Formula	Symmetry	experiment	Functional	Calculated bandgap energy [eV]
orthorhombic AlNOF₄	Pmmn	-	hybrid DFT (HSE06)	4.47
hexagonal LiV₃B₈	P6/mmm	-	DFT (r2SCAN)	0.00
orthorhombic Na₂ThBr₆	Pnnm	-	hybrid DFT (HSE06)	5.36
CaBi2O6	P42/mnm	-	hybrid DFT (HSE06)	0.94
TaNbO4	C2/m	-	hybrid DFT (HSE06)	0.83
monoclinic NaSrAlTiO₅	C2	-	hybrid DFT (HSE06)	4.18
orthorhombic HgCd₂SeS₂	Imm2	-	r2SCAN+rVV10	0.63
monoclinic Ge₄SiS₆	Cc	-	DD-RSH-CAM with spin-orbit coupling	2.36
tetragonal Sr₂FeMoO₆	I4/m	band gap 0 eV (tetragonal double perovskite, metallic, no gap)	DFT (r2SCAN)	0.00
tetragonal BeWO₄	I4₁/amd	-	DD-r2SCANH with spin-orbit coupling	3.86
hexagonal CsBr₃	P6₃/mmc	-	HSE06+D3	1.45
Cu4Ga4Si7P12Se4	P1	-	hybrid DFT (HSE06)	1.86
thortveitite-type Sc₂Ge₂O₇	-	-	hybrid DFT (HSE06)	6.38
Tl2PdAs4Se8	P-1	-	hybrid DFT (HSE06)	1.08
monoclinic Ag₄CdP₁₂	P2₁/c	-	DFT (r2SCAN)	0.82
Ba3Sr2In2Se6	R-3m	-	hybrid DFT (HSE06)	1.85
monoclinic CaCdTi₂O₆	Pm	-	r2SCANh	3.56
orthorhombic YHfZrPt₂AuSb₄	I2₁2₁2₁	-	hybrid DFT (HSE06)	0.82
zinc-blende MgSe	F-43m	band gap 4.0 eV (zincblende)	hybrid DFT (HSE06)	3.67
tetragonal Sn₈Ge₃Si	P4̄	-	hybrid DFT (HSE06)	0.89
tetragonal K₃BaHf₂W₂O₁₂	P4̄m2	-	r2SCAN+rVV10	0.00
Ce2O2Se	I4/mmm	-	hybrid DFT (HSE06)	2.51
trigonal NaYCd₂Te₄	P3̄m1	-	DD-r2SCANH with spin-orbit coupling	1.88
tetragonal Ba₄BiNSe	I4mm	-	hybrid DFT (HSE06)	1.12